Simulation summary

According to r2SCAN meta-GGA, a (10-11)-oriented ScPtP surface (P-62m, no. 189) has an electron work function of 3.54 eV. At the r2SCAN meta-GGA level, a (0001)-oriented CdP₂Se₃ surface (P3, no. 143) shows a surface energy of 0.01 J m-2. At the r2SCAN meta-GGA level, K₃Au₄Te₄ (Pbam, no. 55) shows a calculated density of 6.83 g/cm3, a formation energy with respect to competing phases of 44 meV/atom, an atomization energy per atom of 2.91 eV per atom and an electronic density of states at the Fermi level N(EF) of 0.15 per eV per atom. At the r²SCAN+rVV10 level, Rh₂Se₃ (Pbcn, no. 60) shows a calculated density of 8.11 g/cm3, a formation energy with respect to competing phases of -17 meV/atom, an atomization energy per atom of 4.47 eV per atom and an electronic density of states at the Fermi level N(EF) of 0.06 per eV per atom. At the DD-r²SCANH with spin-orbit coupling level, Sb₂OSe₂ (C2/m, no. 12) shows a DD-r²SCANH Eg(min. direct) − Eg(fundamental) of 0.10 eV. At the r2SCAN meta-GGA level, Hf₃PbB₅ (P-6m2, no. 187) shows an atomic volume of 12.6 A^3/atom. According to DD-RSH-CAM with spin-orbit coupling, BeZnSi₂As₄ (P-42c, no. 112) has a computed band gap of 1.18 eV. At the r²SCAN+U level, Si2TeO7 (P-31c) shows a calculated density of 3.60 g/cm3 and a formation energy with respect to competing phases of 19 meV/atom. At the r2SCAN meta-GGA level, Ca2In2O5 (Cc) shows a calculated density of 4.99 g/cm3 and an atomization energy per atom of 4.97 eV per atom. At the r2SCAN meta-GGA level, NdSc(BO₃)₂ (R-3, no. 148) shows an optical dielectric constant of 3.43, a frequency of the lowest-lying optic mode at the zone centre of 91 1/cm and a highest Γ-point phonon frequency including LO–TO splitting of 1374 1/cm. According to r2SCAN meta-GGA, a neutral missing O atom (v_O) in RuNbO₄ (I4₁md, no. 109) has a vacancy-induced Δμ_tot of 0.01 μ_B. At the r2SCAN meta-GGA level, Ta₂WS₆ (Cm, no. 8) shows a calculated density of 6.85 g/cm3, a formation energy with respect to competing phases of 7 meV/atom, an atomization energy per atom of 5.72 eV per atom and an electronic density of states at the Fermi level N(EF) of 0.42 per eV per atom. According to r2SCAN meta-GGA, a (100)-oriented MgCdZn₃O₅ surface (Pna2₁, no. 33) has a surface energy of 1.11 J m-2. At the HSE06 hybrid DFT level, Na₄Mg₂Al₂₀O₃₃F₂ (R-3m, no. 166) shows a computed band gap of 5.21 eV. At the r2SCAN meta-GGA level, a (011)-oriented La₁₅TcO₁₆Se₄S₈ surface (Pmm2, no. 25) shows a surface energy of 0.83 J m-2. At the r2SCAN meta-GGA level, ZrCoNi₄ (F-43m, no. 216) shows an rms Fermi velocity of 3.03 10⁵ m/s, an a-axis plasma energy ħω_p of 3.43 eV, a plasma frequency for light polarized along b of 3.43 eV and a plasma frequency ωp along c of 3.43 eV. At the r2SCAN meta-GGA level, a neutral missing N atom (Va_N) in Mn₁₅FeV₄N₂₀ (P-4, no. 81) shows a vacancy-induced Δμ_tot of 1.01 μ_B. According to RPA on RPBE's orbitals, for r²SCAN's lowest face, Sr₄Hf₃O₁₀ (I4/mmm, no. 139) has a surface formation energy calculated within the random-phase approximation (RPA) of 0.98 J m-2. At the r²SCAN+rVV10 level, Al₆AsP₅ (Cm, no. 8) shows a computed min. direct gap of 2.02 eV. At the r2SCAN meta-GGA level, a (211)-oriented Ca₅Pt₃ surface (I4/mcm, no. 140) (remark: perhaps lowered by a distortion) shows a surface energy of 0.74 J m-2. At the DFT (PBEsol) level, Sc₃SiB₆ (Pmma, no. 51) shows a G of 154 GPa and a Young's modulus E of 359 GPa. At the r2SCAN meta-GGA level, PdGeO3 (Pnma) shows a calculated density of 6.47 g/cm3, a formation energy with respect to competing phases of 190 meV/atom and an atomization energy per atom of 4.44 eV per atom. At the r2SCAN meta-GGA level, Li₁₇MnTiTa₁₇O₃₆ (Cm, no. 8) shows an atomic volume of 9.5 A^3/atom. At the r²SCAN+rVV10 level, CaMgBiI (R-3m, no. 166) shows an atomic volume of 34.1 A^3/atom.